r2SCAN+U predicts that Li6NiBr8 (Fm-3m) has a volume of 21.6 Å³/atom.
r²SCAN gives TlEu(SO4)2 (P2/c) a volume of 15.0 Å³/atom.